Simulation summary

hybrid DFT (HSE06) gives Sn_Zr in ScHfZr2N in P2/m (1 in 12) a density of states within about 0.4 eV of the Fermi level of 0.639 states/eV per atom.
r²SCAN+SOC predicts that Ti2TaMo3 in P3m1 has a density of states within about 0.4 eV of the Fermi level of 0.960 states/eV per atom.
DFT (r2SCAN) gives a neutral Sc vacancy (site 2 of 2) in Sc6S5 in C2/m (33-atom cell) a density of states within about 0.4 eV of the Fermi level of 0.469 states/eV per atom.
SOGGA predicts that Se substituting for Te in MgPd5Te in P4/mmm (1 in 4) has a density of states within about 0.4 eV of the Fermi level of 0.318 states/eV per atom.
DFT (PBEsol) gives K_Sr in Sr2ScPd7P3 in I-4m2 (1 in 4) a density of states within about 0.4 eV of the Fermi level of 0.429 states/eV per atom.
MS1 gives Ir_Pt in RhPt3Al4 in R3 (1 in 12) a density of states within about 0.4 eV of the Fermi level of 0.431 states/eV per atom.
DFT (r2SCAN) predicts that La2RhIn8 in Cmmm has a density of states within about 0.4 eV of the Fermi level of 0.390 states/eV per atom.
r²SCAN+D3(BJ) gives Sn_S⁰ in Pd3Sn2S2 in I2_13 (28-atom cell) a density of states within about 0.4 eV of the Fermi level of 0.338 states/eV per atom.
DFT (PBEsol) gives Pt substituting for Pd (site 2 of 2) in MgPd3Au12 in P4/mmm (1 in 6) a density of states within about 0.4 eV of the Fermi level of 0.339 states/eV per atom.
SOGGA11 predicts that CoNi6Sb in P4/mmm has a density of states within about 0.4 eV of the Fermi level of 1.268 states/eV per atom, a spin polarisation near the Fermi level of -50.26 % and a largest spin moment on one atom of 1.782 μB.
optB88-vdW gives Br substituting for Te (3-fold site) in Sn2Te3 in R-3m (1 in 21) a density of states within about 0.4 eV of the Fermi level of 0.508 states/eV per atom.
r²SCAN+rVV10 predicts that Ru2PtNiAl4 in P4mm has a density of states within about 0.4 eV of the Fermi level of 0.397 states/eV per atom.
vdW-DF-cx predicts that a neutral Cu-on-Y antisite in YCuSi in P-6m2 (36-atom cell) has a density of states within about 0.4 eV of the Fermi level of 0.587 states/eV per atom.
N12 gives Lu_Y (next to 1 Pt, 2 S and 3 Se) in Y4PtSe2S in P2/m (1 in 16) a density of states within about 0.4 eV of the Fermi level of 0.546 states/eV per atom.
DFT (PBEsol) gives Ba substituting for Sr (3-fold site) in Sr2Ag in C2/m (1 in 24) a density of states within about 0.4 eV of the Fermi level of 0.847 states/eV per atom.
DFT (r2SCAN) gives Sc6Al2N in Fm-3m a density of states within about 0.4 eV of the Fermi level of 0.826 states/eV per atom.